DFT results

| Crystal | Space group | Theory | in-plane strain for the best match to the Ge(001) substrate without symmetry breaking [%] | MCIA on the germanium (001) substrate for mismatch up to 2% [Å²] | Misfit strain ε on Ge(001) (optimal simple match with symmetry preserved) [%] | in-plane strain for the best simple epitaxial match to the germanium (001) substrate [%] |
|---|---|---|---|---|---|---|
| tetragonal CsBaZn[B(OH)₄]F₄ | I4̄, #82 | r²SCAN | 0.9 | 64 | 0.9 | 0.9 |
| tetragonal Ba(BF₄)₂ (barium tetrafluoroborate) | P4̄n2, #118 | r²SCAN | 0.4 | 64 | 0.4 | 0.4 |
| tetragonal ordered CaHf₀.₅Zr₀.₅O₃ | P4₂/n, #86 | r²SCAN | 0.3 | 64 | 0.3 | 0.3 |
| tetragonal Be₂HfF₈ | P4/nnc, #126 | r²SCAN | 0.8 | 32 | 0.8 | 0.8 |